Simulation summary

MgZn5S2Se4 (Cm) was studied in HSE06, where its energy of formation equals -0.98 eV per atom.
Within HSE06, the (100) surface of Li2SrAsH (Cmcm) (6.3 Å film) is found to have a calculated band gap of 2.00 eV.